* Si: silicon with 1 B added and 2 Si removed, structure 6e43d7: PBEsol energy relative to the starting structure -2.78 eV